Computed values

r²SCAN gives CsCl-type indium monoantimonide a density of states within about 0.2 eV of the Fermi level of 0.562 states/eV per atom.
PBEsol predicts that C54 titanium disilicide (+1% [001] uniaxial strain) has a density of states within about 0.2 eV of the Fermi level of 0.379 states/eV per atom.
PBEsol predicts that HfNbTiN3 (space group Imm2) has a density of states within about 0.2 eV of the Fermi level of 0.363 states/eV per atom.
PBE gives a sheet of Nb3WS4Se4 (+3% uniaxial strain in its plane, at right angles to a shortest lattice vector) a density of states within about 0.2 eV of the Fermi level of 0.618 states/eV per atom.
PBEsol gives La2CoHfO6 (space group P4/mmm) a density of states within about 0.2 eV of the Fermi level of 0.179 states/eV per atom and a spin polarisation near the Fermi level of -20.77 %.
PW91 predicts that B2 nickel monoaluminide (uniaxial strain ∥ [111]: +2%, transverse dimensions constant) has a density of states within about 0.2 eV of the Fermi level of 0.428 states/eV per atom, a mean Fermi velocity of 6.928 10⁵ m/s, an energy relative to the unstrained cell of 4.452 meV/atom and a uniaxial stress, positive in tension of 5.721 GPa.
LDA predicts that hexagonal ferrous telluride (space group P63/mmc) (-1% [0001] uniaxial strain) has a density of states within about 0.2 eV of the Fermi level of 0.978 states/eV per atom, a mean Fermi velocity of 2.824 10⁵ m/s, a spin polarisation near the Fermi level of -36.76 % and a largest spin moment on one atom of 2.018 μB. In the lab, unstrained FeTe (P4/nmm) shows an ordered moment of 2 μB (for Fe, approximate value, slight excess Fe, neutron diffraction).
PBEsol predicts that hcp La (space group P63/mmc) has a density of states within about 0.2 eV of the Fermi level of 1.834 states/eV per atom and a mean Fermi velocity of 3.391 10⁵ m/s.